orthorhombic Cu3 Pd1 Sr4 [Pmm2] by r2SCAN → density of states at the Fermi energy 0.45 per eV per atom
tetragonal Ce1 Fe2 Ge2 [I4/mmm] by r2SCAN → density of states at the Fermi energy 0.39 per eV per atom
monoclinic Au1 Ga3 In1 [P2$_{1}$/m] by r2SCAN → density of states at the Fermi energy 0.35 per eV per atom
tetragonal In5 Mg4 Sc1 [P4/mmm] by r2SCAN → density of states at the Fermi energy 0.39 per eV per atom
monoclinic Ga1 Rh1 Zr2 [P2$_{1}$/m] by r2SCAN → density of states at the Fermi energy 0.83 per eV per atom
tetragonal Li1 Ru1 Sn4 [I4/mcm] by r2SCAN → density of states at the Fermi energy 0.37 per eV per atom
orthorhombic In1 O2 Sc3 [Pmmn] by r2SCAN → density of states at the Fermi energy 0.32 per eV per atom
TiNi6Al5 [Immm] by r2SCAN → density of states at the Fermi energy 0.48 per eV per atom
monoclinic Au1 Ba6 Rh2 [C2/m] by r2SCAN → density of states at the Fermi energy 0.74 per eV per atom
orthorhombic Ge1 Rh2 Sr2 [Fdd2] by r2SCAN → density of states at the Fermi energy 0.42 per eV per atom
orthorhombic Pt1 S1 Zr3 [Cmcm] by r2SCAN → density of states at the Fermi energy 0.73 per eV per atom
monoclinic Cu5 Zn1 [C2/m] by r2SCAN → density of states at the Fermi energy 0.27 per eV per atom
tetragonal In5 Mn1 Zr1 [P4/mmm] by r2SCAN → density of states at the Fermi energy 0.32 per eV per atom
tetragonal Hf3 Mn1 N4 [I4/mmm] by r2SCAN → density of states at the Fermi energy 0.21 per eV per atom
SrAg3Sb2 [C2/m] by r²SCAN+rVV10 → density of states at the Fermi energy 0.25 per eV per atom
tetragonal Rh1 Ru4 Ti5 [P4/mmm] by r2SCAN → density of states at the Fermi energy 0.39 per eV per atom